Calculated properties

| Crystal | Method | Remark | Result |
|---|---|---|---|
| amorphous Si54N21H14C11 at 2.229 g/cm³ | r2SCAN+rVV10 | a learned potential made the glass | Young's modulus 118.288 GPa; mean bond length 2.012 Å; formation energy -0.199 eV/atom; pressure -2.924 GPa |
| a-Si–H (76 at.% Si and 24 at.% H, 2.240 g/cc) | r2SCAN+rVV10 | a learned potential made the glass | Young's modulus 90.478 GPa; mean coordination 4.011; mean bond length 2.328 Å; formation energy 0.237 eV/atom; pressure 4.268 GPa |
| amorphous B74Si26 at 2.229 g/cm³ | r2SCAN+rVV10 | a learned potential made the glass | Young's modulus 193.471 GPa; mean coordination 5.240; mean bond length 1.918 Å; formation energy 0.288 eV/atom; pressure -5.732 GPa |
| amorphous C91H9 at 3.464 g/cm³ | r2SCAN+rVV10 | a learned potential made the glass | Young's modulus 980.042 GPa; mean coordination 3.898; mean bond length 1.502 Å; formation energy 0.581 eV/atom; pressure 43.599 GPa |
| a-C–H (82 at.% C and 18 at.% H, 1.945 g/cc) | r2SCAN+rVV10 | a learned potential made the glass | Young's modulus 188.708 GPa; mean coordination 3.112; mean bond length 1.440 Å; formation energy 0.370 eV/atom; pressure -0.359 GPa |
| a-B–C–H (12 at.% B, 79 at.% C and 9 at.% H, 2.801 g/cc) | r2SCAN+rVV10 | a learned potential made the glass | Young's modulus 522.066 GPa; mean coordination 3.651; mean bond length 1.530 Å; formation energy 0.474 eV/atom; pressure 10.730 GPa |
| a-Si–N–H (89 at.% Si, 6 at.% N and 5 at.% H, 2.215 g/cc) | r2SCAN+rVV10 | a learned potential made the glass | Young's modulus 107.107 GPa; mean bond length 2.316 Å; formation energy 0.173 eV/atom; pressure -1.688 GPa |
| amorphous Si77N23 at 2.655 g/cm³ | r2SCAN+rVV10 | a learned potential made the glass | Young's modulus 149.398 GPa; mean coordination 3.797; mean bond length 2.132 Å; formation energy -0.197 eV/atom; pressure 2.236 GPa |
| a-B–N–H (80 at.% B, 15 at.% N and 5 at.% H, 2.485 g/cc) | r2SCAN+rVV10 | a learned potential made the glass | Young's modulus 344.584 GPa; mean coordination 5.094; mean bond length 1.724 Å; formation energy -0.064 eV/atom; pressure 1.869 GPa |
| a-Si–C–N–H (47 at.% Si, 9 at.% C, 25 at.% N and 19 at.% H, 2.020 g/cc) | r2SCAN+rVV10 | a learned potential made the glass | Young's modulus 95.853 GPa; mean bond length 1.940 Å; formation energy -0.333 eV/atom; pressure -2.978 GPa |
| a-O9Si91 (2.358 g/cc) | r2SCAN+rVV10 | a learned potential made the glass | Young's modulus 114.316 GPa; mean coordination 3.813; mean bond length 2.283 Å; formation energy -0.117 eV/atom; pressure 1.274 GPa |
| a-Si-H-N (30 at.% H and 30 at.% N, balance Si, 1.985 g/cc) | r2SCAN+rVV10 | a learned potential made the glass | Young's modulus 73.792 GPa; mean bond length 1.867 Å; formation energy -0.507 eV/atom; pressure -1.292 GPa |
| a-Si0.65N0.35 (2.403 g/cc) | r2SCAN+rVV10 | a learned potential made the glass | Young's modulus 145.792 GPa; mean coordination 3.597; mean bond length 2.026 Å; formation energy -0.473 eV/atom; pressure -4.273 GPa |
| a-C–H (95 at.% C and 5 at.% H, 2.440 g/cc) | r2SCAN+rVV10 | a learned potential made the glass | Young's modulus 322.052 GPa; mean coordination 3.161; mean bond length 1.439 Å; formation energy 0.560 eV/atom; pressure 5.314 GPa |
| amorphous Si62C38 at 2.280 g/cm³ | r2SCAN+rVV10 | a learned potential made the glass | Young's modulus 144.403 GPa; mean bond length 2.032 Å; formation energy 0.317 eV/atom; pressure -6.190 GPa |
| a-Si0.64N0.36 (2.362 g/cc) | r2SCAN+rVV10 | a learned potential made the glass | Young's modulus 146.792 GPa; mean coordination 3.560; mean bond length 2.017 Å; formation energy -0.489 eV/atom; pressure -5.901 GPa |
| a-Si–C–H (54 at.% Si, 38 at.% C and 8 at.% H, 2.327 g/cc) | r2SCAN+rVV10 | a learned potential made the glass | Young's modulus 155.787 GPa; mean bond length 1.993 Å; formation energy 0.242 eV/atom; pressure -5.528 GPa |
| a-Si–B–C–H (14 at.% Si, 52 at.% B, 14 at.% C and 20 at.% H, 2.063 g/cc) | r2SCAN+rVV10 | a learned potential made the glass | Young's modulus 159.267 GPa; mean coordination 4.971; mean bond length 1.824 Å; formation energy 0.190 eV/atom; pressure -0.232 GPa |
| a-Si–C–N–H (49 at.% Si, 12 at.% C, 15 at.% N and 24 at.% H, 2.322 g/cc) | r2SCAN+rVV10 | a learned potential made the glass | Young's modulus 125.031 GPa; mean bond length 2.026 Å; formation energy -0.148 eV/atom; pressure -0.147 GPa |
| a-Si–N–H (34 at.% Si, 32 at.% N and 34 at.% H, 2.326 g/cc) | r2SCAN+rVV10 | a learned potential made the glass | Young's modulus 114.293 GPa; mean bond length 1.758 Å; formation energy -0.607 eV/atom; pressure 2.841 GPa |
| a-Si–H (51 at.% Si and 49 at.% H, 1.983 g/cc) | r2SCAN+rVV10 | a learned potential made the glass | Young's modulus 65.608 GPa; mean coordination 3.996; mean bond length 2.316 Å; formation energy 0.189 eV/atom; pressure 5.408 GPa |
| a-Si-C (20 at.% C, balance Si, 2.241 g/cc) | r2SCAN+rVV10 | a learned potential made the glass | Young's modulus 121.092 GPa; mean bond length 2.217 Å; formation energy 0.294 eV/atom; pressure -6.430 GPa |
| a-B–C–N–H (49 at.% B, 24 at.% C, 10 at.% N and 17 at.% H, 2.634 g/cc) | r2SCAN+rVV10 | a learned potential made the glass | Young's modulus 383.803 GPa; mean coordination 4.477; mean bond length 1.634 Å; formation energy 0.096 eV/atom; pressure 18.764 GPa |
| a-B–C–N–H (30 at.% B, 39 at.% C, 11 at.% N and 20 at.% H, 2.471 g/cc) | r2SCAN+rVV10 | a learned potential made the glass | Young's modulus 318.630 GPa; mean coordination 3.749; mean bond length 1.563 Å; formation energy 0.070 eV/atom; pressure 10.418 GPa |
| a-C–H (54 at.% C and 46 at.% H, 2.393 g/cc) | r2SCAN+rVV10 | a learned potential made the glass | Young's modulus 348.126 GPa; mean coordination 3.792; mean bond length 1.500 Å; formation energy 0.216 eV/atom; pressure 31.991 GPa |
| a-C–H (58 at.% C and 42 at.% H, 2.461 g/cc) | r2SCAN+rVV10 | a learned potential made the glass | Young's modulus 373.828 GPa; mean coordination 3.718; mean bond length 1.493 Å; formation energy 0.254 eV/atom; pressure 30.556 GPa |
| a-Si0.68B0.32 (2.397 g/cc) | r2SCAN+rVV10 | a learned potential made the glass | Young's modulus 134.271 GPa; mean coordination 4.463; mean bond length 2.144 Å; formation energy 0.317 eV/atom; pressure -0.179 GPa |
| a-C–H (64 at.% C and 36 at.% H, 1.970 g/cc) | r2SCAN+rVV10 | a learned potential made the glass | Young's modulus 170.946 GPa; mean coordination 3.335; mean bond length 1.464 Å; formation energy 0.215 eV/atom; pressure 6.732 GPa |
| a-N0.54Si0.46 (2.964 g/cc) | r2SCAN+rVV10 | a learned potential made the glass | Young's modulus 260.292 GPa; mean bond length 1.793 Å; formation energy -0.983 eV/atom; pressure -4.132 GPa |
| amorphous Si81H19 at 2.246 g/cm³ | r2SCAN+rVV10 | a learned potential made the glass | Young's modulus 98.326 GPa; mean bond length 2.336 Å; formation energy 0.238 eV/atom; pressure 2.918 GPa |
| a-Si–C–N–H (27 at.% Si, 26 at.% C, 27 at.% N and 20 at.% H, 2.617 g/cc) | r2SCAN+rVV10 | a learned potential made the glass | Young's modulus 215.686 GPa; mean coordination 3.479; mean bond length 1.725 Å; formation energy -0.414 eV/atom; pressure 0.774 GPa |
| a-Si–B–N–H (16 at.% Si, 66 at.% B, 9 at.% N and 9 at.% H, 2.393 g/cc) | r2SCAN+rVV10 | a learned potential made the glass | Young's modulus 230.714 GPa; mean coordination 5.128; mean bond length 1.830 Å; formation energy 0.056 eV/atom; pressure 0.298 GPa |